r²SCAN+rVV10 on rescaled rev-vdW-DF2 geometries run on subsurface interstitial H under the stepped Mo(321) surface, the most weakly bound atom of an adsorbed layer of 14.4 H atoms/nm² (8 per cell), with the others left on the surface, most stable site up to 2.15 Å deep (remark: the same calculation in rev-vdW-DF2 missed its lab check on pure metals) finished: energy relative to the adsorbed state H* = 0.87 eV
r²SCAN+rVV10 on rescaled rev-vdW-DF2 geometries run on hydrogen interstitial in the subsurface region of C54-TiSi2(111) (Si-terminated), axes a < b < c, the most weakly bound atom of an adsorbed layer of 10.3 H atoms/nm² (7 per cell), with the others left on the surface, most stable site up to 2.15 Å deep (remark: the same calculation in rev-vdW-DF2 missed its lab check on pure metals; the clean surface is partly reconstructed; the layer reconstructs the surface, and other reconstructions may be lower) finished: energy relative to the adsorbed state H* = 0.68 eV